DFT results

r²SCAN run on OsSi₄As₃P [P1] finished: atomic volume = 18.3 Å^3/atom
HSE06 run on H₄POBr [P1] finished: computed Eg^dir = 4.67 eV
r²SCAN run on SmZn₃N₃ [R3m] finished: atomic volume = 12.7 Å^3/atom
r²SCAN run on Li₂Sn [P3̄m1] finished: atomic volume = 18.8 Å^3/atom
r²SCAN+rVV10 run on K₂CaZrSe₄ [P2/c] finished: formation energy per atom = -1.79 eV per atom
r²SCAN run on RaTiO₃ [P6₃/mmc] finished: atomic volume = 15.5 Å^3/atom
PBE run on UFe₂P₂ [I4/mmm] finished: formation energy per atom = -0.82 eV per atom
r²SCAN+rVV10 run on Re₃Se₂Br₅ [R3] finished: magnetic moment per atom = 0.00 μB per atom